First-principles data

Crystal	Space group	System	experimental value	Functional	Remark	Electron work function [eV]
Ag1 Cu2 Mg3	#123	(110) slab, 6.6 Å thin film	-	HSE	-	3.86
germanium telluride (GeTe)	-	Br(Te) (2-fold site) in a sheet, 1 out of 16	-	GGA-PBEsol	doubtful	4.24
Al1 Ca1 Ir2 Zr1	#119	(100) slab, 8.4 Å thin film	-	vdW-DF3-opt1	-	3.80
AlB2-type tantalum diboride	-	(11-20) slab, 4.6 Å thin film	TaB2 (P6/mmm): work function 4.09 eV (298 K)	GGA-PBEsol	-	5.25
Au5 Pt1	#65	(010) slab, 6.0 Å thin film	-	HSE	-	4.90
Co2 Sc2 Si1	#15	(010) slab, 10.0 Å thin film	-	HSE12s	-	3.76
Au1 Co1 In2 Sb2	-	(11-20)-oriented film, film thickness ~9 Å, plane indexed on the ordered lattice	-	GGA-PBEsol	-	4.51
Ca1 O2 Y2	#139	(101) slab, 11.3 Å thin film	-	DFT-LDA	-	2.68
Ta2WMn	P4/mmm	(110) surface, 6.6 Å film	-	TASK	doubtful	4.39
Ag1 Ga2 Sc2	#12	(010) slab, 4.2 Å thin film	-	DFT-LDA	-	4.14
Mo3 Nb1 S8	#8	ultrathin sheet, 1L	-	rev-vdW-DF2	-	5.98
HfPdNiAl	P-3m1	(10-10) surface, 10.8 Å film	-	HISS	-	3.84
Mg3 N3 W1	#63	(001) slab, 8.9 Å thin film	-	r²SCAN	-	3.25
As1 Rh1 Zr1	#216	(110) slab, 6.4 Å thin film	-	HLE17	-	4.38
Pt1 Ru1	#166	(11-20) slab, 8.1 Å thin film	-	MS-PBEl	-	4.90
MnFe8	I4/mmm	(100) surface, 8.4 Å film	-	r²SCAN	doubtful	3.83
Ge1 Pd1 Pt1	#129	(100) slab, 5.7 Å thin film	-	r2SCAN+SOC	-	4.87
C1 Ca1 Fe1	#129	(101) slab, 12.6 Å thin film	-	optB86b-vdW	-	3.93
Nb1 W1	-	(010)-oriented film, ~11 Å thick ({100} of the parent cubic lattice), outermost W replaced by Mo	-	HSE	-	3.84
discandium carbide (Sc2C)	#164	(11-20) slab, 8.2 Å thin film	-	SOGGA	-	3.02
Heusler Zr2TiAl	-	(110) slab, 9.5 Å thin film	-	HSE	doubtful	3.91
Ag4 Ga5 Zn2	#12	(110) slab, 8.7 Å thin film	-	r²SCAN	-	4.23
RuCoAl	Cmcm	(001) surface, 4.2 Å film	-	DFT-LDA	doubtful	4.91
Hf1 In1 N1 Ti1	#164	(11-20) slab, 7.9 Å thin film	-	r2SCAN+SOC	-	3.47
Cu2 Zn1 Zr1	#225	(110) slab, 4.3 Å thin film	-	r²SCAN	-	4.16
Nb1 Sn1 Ta1	#107	(100) slab, 3.5 Å thin film	-	r2SCAN+SOC	-	3.78
Bi3 Mn2	-	(0001)-oriented film, approximately 9 Å thick, with Re on the outermost Mn sites	-	GGA-PBEsol	-	3.83
Ag1 Ni3 Sn3	#8	(010) slab, 8.2 Å thin film	-	WC	-	4.29
B2 zirconium cobalt	#221	(110) slab, 11.1 Å thin film	-	MVS	not the ground state	3.91
Ge1 Si2 Ti6	#189	(10-10) slab, 17.8 Å thin film	-	SG4	-	3.88
Ag1 Pt2 Sc4 Zn1	#166	(11-20) slab, 11.6 Å thin film	-	GGA-PBEsol	-	3.74
Nb2Cu	I4/mcm	(101) surface, 5.7 Å film	-	HSE	-	4.00